compound & symmetry & functional & remark & result \\
\hline
La$_8$P$_8$Se$_7$S & Pm, No. 6 & r2SCAN & - & calculated density 5.404 g/cm3; average nearest-neighbor distance 2.729 angstrom; a 5.872 angstrom; lattice parameter b 5.748 angstrom; unit-cell edge length c 17.70 angstrom; lattice angle β of the conventional cell 90.02 degrees \\
AgPdZnSi2 & C2 & HSE12 & doubtful & excess enthalpy over a mechanical mixture of C2/m Pd$_2$ZnSi$_2$ and C2/m Ag$_2$ZnSi$_2$ 8.378 meV/atom \\
GaSnBi & I4mm & PET-OMat-S (machine-learned potential) & - & lowest q = 0 optical phonon frequency ν$_{opt}$ (minus sign if imaginary) 30.19 cm^-1 \\
lanthanum ytterbium sulfide (LaYbS$_3$) & Cmcm, No. 63 & r2SCAN & doubtful & electronic density of states near the Fermi level (within about 0.4 eV) 2.595 states/eV per atom \\